COF2 + H3Si–OH exchange reaction by CCSD(T) at the basis limit → barrier 1.348 eV, reaction energy -0.819 eV
the reaction of HF with H3Si-OSiH3 by CCSD(T) (Psi4, jul-cc-pV(D+d)Z) → barrier 0.786 eV, reaction energy -0.285 eV
CH2O elimination from H3Si–OCH2F by ωB97M-V (Psi4, basis: jun-cc-pV(Q+d)Z) → barrier 1.334 eV
SiF2 elimination from H3Si–SiF3 by CCSD(T) at the basis limit → barrier 2.268 eV, reaction energy 1.605 eV
C2H4 elimination from F3Si–CH2CH2F by ωB97M-V (PySCF) → barrier 1.141 eV